Calculated properties

Formula, Symmetry, System, Method, Remark, "⟨ħω⟩ (e⁻ capture, initial q = -1) [meV]", 300 K emission peak width (FWHM) for capture of a CBM electron by the -1 charge state [eV]
Sr₇HfB₆O₁₈, R-3, Sr-on-Hf antisite defect (Sr_Hf), r2SCAN with HSE06 band edges, further charges may be stable, 78, 0.74